We ran HSE on Cd₅Se₄S (space group I4̄) and found that its calculated least direct gap is 1.63 eV.
When Ge₄SiSe₆ (space group Cc) is calculated with HSE, the calculated least direct gap is 1.87 eV.
When ZnInAlTe₄ (zinc indium aluminum telluride) (space group I4̄) is calculated with HSE, the calculated least direct gap is 2.19 eV.
We ran HSE on Sr₈Bi₅Cl (strontium bismuth chloride) (space group I4̄) and found that its calculated least direct gap is 0.90 eV.
When SrCdCl4 (space group I41/a) is calculated with HSE, the calculated least direct gap is 5.38 eV.
We ran HSE on MgHg₂CdSe₄ (magnesium mercury cadmium selenide) (space group I4̄2m) and found that its calculated least direct gap is 1.13 eV.
When Ba₂V₂Te₂O₁₁ (space group P2₁/m) is calculated with r²SCAN+U, the calculated least direct gap is 3.60 eV.
We ran HSEsol on Tl₃TaSe₄ (thallium tantalum selenide) (space group I4̄3m) and found that its calculated least direct gap is 2.70 eV, its calculated band gap with spin-orbit coupling is 2.27 eV, its density is 7.66 g/cm³ and its energy above competing phases is -26 meV/atom.